Calculated properties

[DFT-r2SCAN] La₃Ge₅ in P6̄2c, No. 190: states at the Fermi level = 0.25 per eV per atom
[DFT-r2SCAN] Ru₂NiNb in P4/mmm, No. 123: states at the Fermi level = 0.81 per eV per atom
[r²SCAN+U] Mn₈PoO₁₆ in P1̄, No. 2: states at the Fermi level = 0.15 per eV per atom
[DFT-r2SCAN] Zr₅GeBi₂ in Pbam, No. 55: states at the Fermi level = 0.63 per eV per atom
[DFT-r2SCAN] Ca6In5N in R-3c: states at the Fermi level = 0.46 per eV per atom
[r²SCAN+rVV10] Ni₃Ta₄S₁₆ in C2/m, No. 12: states at the Fermi level = 0.17 per eV per atom
[DFT-r2SCAN] Mg₅La in P6/mmm, No. 191: states at the Fermi level = 0.52 per eV per atom
[r²SCAN+rVV10] U₂LiNa₃Se₆ in C2/m, No. 12: states at the Fermi level = 0.19 per eV per atom